Computed values

Calculations on a substitutional Al impurity at the Pt site (site 2 of 2) in HfPt3S8 (C2/m) (1/9 substitution) with HSE06+D3(BJ) (remark: doubtful: it includes the strain energy of another functional's geometry) yield a ΔE_sub of -1.3 eV.
With HSE06 hybrid DFT, we obtain for a substitutional Ag impurity at the Ir site in TiIrAl5 (P4/mmm) (1/4 substitution) (remark: doubtful) a ΔE_sub of 3.6 eV.
With r2SCAN meta-GGA, we obtain for a substitutional Cu impurity at the Pd site in Fe12PtPd3 (Im-3m) (1/6 substitution) (remark: doubtful: it includes the strain energy of another functional's geometry) a ΔE_sub of 0.5 eV.
Calculations on a substitutional In impurity at the As site in CdAs2 (I4122) (1/16 substitution) with DFT (PBEsol) yield a ΔE_sub of 1.5 eV.
With HSE06 hybrid DFT, we obtain for a substitutional Ti impurity at the Ta site (site 1 of 2) in Ta3AlB8 (P6/mmm) (1/12 substitution) (remark: doubtful: it includes the strain energy of another functional's geometry) a ΔE_sub of -1.6 eV.
With BEEF-vdW, we obtain for a substitutional Fe impurity at the Co site (site 3 of 3) in IrCo7Si8 (R3) (1/14 substitution) (remark: doubtful: it includes the strain energy of another functional's geometry) a ΔE_sub of 0.3 eV.
With DFT (PBEsol), we obtain for a substitutional Au impurity at the Rh site in Zr6RhSn (Pm-3) (1/4 substitution) a ΔE_sub of -0.5 eV.
With r2SCAN+D3(BJ), we obtain for V substituting for Zr (site 1 of 2) in Zr2InAl (I-4m2) (1 in 18) a ΔE_sub of 1.3 eV.
With DFT (PBEsol), we obtain for a substitutional Sn impurity at the Sb site (site 1 of 2) in Ga4PAs2Sb (P3m1) (1/6 substitution) a ΔE_sub of 0.4 eV.
Calculations on Al substituting for Zn (site 2 of 3) in Hg5Zn3Te8 (P1) (1 in 6) with DFT (PBEsol) yield a ΔE_sub of 0.5 eV.
Calculations on a substitutional Tl impurity at the In site in Y6In2N (Fm-3m) (1/8 substitution) with optB88-vdW (remark: doubtful: it includes the strain energy of another functional's geometry) yield a ΔE_sub of 0.3 eV.
With HSE06 hybrid DFT, we obtain for a substitutional Zn impurity at the Al site in W2MoAl (P42/mmc) (1/8 substitution) a ΔE_sub of 1.1 eV.
Calculations on a substitutional Li impurity at the Fe site in L21 MnFe2Si (1/16 substitution) with optPBE-vdW (remark: doubtful: it includes the strain energy of another functional's geometry) yield a ΔE_sub of 0.3 eV.
With HSE06 hybrid DFT, we obtain for a substitutional Te impurity at the As site (next to 3 Ga and 1 In) in InGa2PAs2 (Cm) (1/12 substitution) (remark: doubtful) a ΔE_sub of 1.2 eV.
With DFT (PBEsol), we obtain for a substitutional Cu impurity at the Ag site in ZrNi4Ag (F-43m) (1/4 substitution) a ΔE_sub of 0.0 eV.
With MACE-MPA-0 (machine-learned potential), we obtain for Bi substituting for Zr in Co2ZrSi2 (I4/mmm) (1 in 5) a ΔE_sub of 4.4 eV.